First-principles data

hexagonal LaPt₂Zn intermetallic in P6₃/mmc by GGA-PBE (remark: doubtful: it includes the strain energy of another functional's geometry) → formation energy from the elements -0.9 eV per atom
orthorhombic WMoTe₄ (tungsten molybdenum telluride) in Pmn2₁ by PBE+D3(BJ) → formation energy from the elements -0.2 eV per atom
monoclinic SnMoSeS₃ in Pm by r²SCAN+rVV10 (remark: doubtful: it includes the strain energy of another functional's geometry) → formation energy from the elements -0.6 eV per atom
rhombohedral Mn₂SeTe in R3m by GGA-PBEsol (remark: not the ground state) → formation energy from the elements 0.0 eV per atom
Hf2Zr3N5 in Immm by r2SCAN meta-GGA (remark: doubtful: it includes the strain energy of another functional's geometry) → formation energy from the elements -2.0 eV per atom
TlSe in I4/mcm by PET-OMAD-S (machine-learned potential) → formation energy from the elements -0.2 eV per atom; vs experiment: formation enthalpy -14.65 kcal/mol, or -0.3176 eV/atom (298 K)
Ta₃Cl₈ (tantalum chloride), isolated sheet by GGA-PBEsol → formation energy from the elements -1.3 eV per atom
orthorhombic TbAl₄ intermetallic in Imma by GGA-PBEsol → formation energy from the elements -0.4 eV per atom
trigonal InAlAsSb in P3m1 by DFT-LDA → formation energy from the elements -0.2 eV per atom
MgZnCdHgSe4 in Pm by PBEsol+D3(BJ) (remark: doubtful: it includes the strain energy of another functional's geometry) → formation energy from the elements -0.6 eV per atom
monoclinic Na₅ReO₆ (sodium rhenium oxide) in C2/m by SevenNet-0 (machine-learned potential) → formation energy from the elements -1.7 eV per atom
monoclinic In₂PAs in Pm by GGA-PBEsol → formation energy from the elements -0.2 eV per atom
hexagonal In₂TeSe in P6₃mc, isolated sheet, layer count 1 by r²SCAN+D3(BJ) → formation energy from the elements -0.5 eV per atom
rhombohedral HgGeSb₂ in R3m by MACE-MPA-0 (machine-learned potential) → formation energy from the elements 0.2 eV per atom
hexagonal Laves phase TaCr₂ by optB88-vdW (remark: doubtful: it includes the strain energy of another functional's geometry) → formation energy from the elements -0.1 eV per atom; vs experiment: TaCr2 (cubic, Fd-3m): formation enthalpy -27 kJ/mol, or -0.0933 eV/atom (298 K)
monoclinic BaCdOSe in Pm by GGA-PBE → formation energy from the elements -1.5 eV per atom
cubic Cs₂IrCl₆ (cesium iridium chloride) in Fm3̄m by PET-OMat-S (machine-learned potential) → formation energy from the elements -1.4 eV per atom
monoclinic Mg₂SnBr₆ (magnesium tin bromide) in C2/m by PBE+D3(BJ) → formation energy from the elements -1.5 eV per atom
ScSi2TaO8 in I-4m2 by GGA-PBE → formation energy from the elements -2.9 eV per atom
tetragonal Nb₃B₂ (niobium boride) in P4/mbm by GGA-PBEsol (remark: doubtful: it includes the strain energy of another functional's geometry) → formation energy from the elements -0.7 eV per atom
orthorhombic Hf₂ZrW₂N₅ (hafnium zirconium tungsten nitride) in Imm2 by GGA-PBEsol → formation energy from the elements -1.2 eV per atom
tetragonal LaFe₂Ge₂ (lanthanum iron germanide) in I4/mmm by r2SCAN meta-GGA (remark: doubtful: it includes the strain energy of another functional's geometry) → formation energy from the elements -0.3 eV per atom
tetragonal Sc₃Al₂N₅ (scandium aluminum nitride) in I4/mmm by PET-MAD-S 1.6+D3(BJ) (machine-learned potential) → formation energy from the elements -1.9 eV per atom
monoclinic Na₈Tl₂Cl₃F₅Br₂ in Pm by PET-MAD-S 1.6 (machine-learned potential) → formation energy from the elements -2.2 eV per atom
orthorhombic HfPdSi (hafnium palladium silicide) in Pnma by SevenNet-0 (machine-learned potential) → formation energy from the elements -1.0 eV per atom
corundum-type In₂O₃ by PBEsol+D3(BJ) → formation energy from the elements -1.7 eV per atom; vs experiment: formation enthalpy -925.92 kJ/mol (α, 298 K)
triclinic Mg₂H₄MoWO₁₀ in P1 by r2SCAN meta-GGA (remark: doubtful: it includes the strain energy of another functional's geometry) → formation energy from the elements -2.1 eV per atom
defect chalcopyrite CdGa₂S₄ by LAK (remark: doubtful: it includes the strain energy of another functional's geometry) → formation energy from the elements -0.9 eV per atom
NaLuO2 in I41/amd by MACE-MPA-0 (machine-learned potential) → formation energy from the elements -3.0 eV per atom
trigonal Ta₃NbS₈ (tantalum niobium sulfide) in P3̄m1 by rVV10 → formation energy from the elements -1.1 eV per atom
monoclinic WMo₃S₈ (tungsten molybdenum sulfide) in Cm, isolated sheet, layer count 1 by r²SCAN+D3(BJ) → formation energy from the elements -1.0 eV per atom
tetragonal Cd₄ZnSe₅ (cadmium zinc selenide) in I4̄m2 by DFT-LDA → formation energy from the elements -0.5 eV per atom